vacuum-separated ZrO2 (210) slab containing 8 cation planes and constructed from the antipolar orthorhombic structure (space group Pbca), indexed on a 10.1 × 5.3 × 5.1 Å cell, with 6 H2O taken up on each face per 74 Å² cell
functional: r2SCAN+rVV10
remark: not checked against measurements
mean d(M–O_3c) at the surface: 2.11 angstrom
average Bader charge of 3-fold coordinated surface O: -1.32 e
mean OH–cation bond distance for surface OH with 1 cation neighbour: 2.11 angstrom
mean QTAIM charge of surface OH with 1 nearest-neighbour cation: -0.69 e
average bond length of surface OH bridging 2 metal atoms: 2.19 angstrom
average q_Bader of surface OH bound to 2 cations: -0.70 e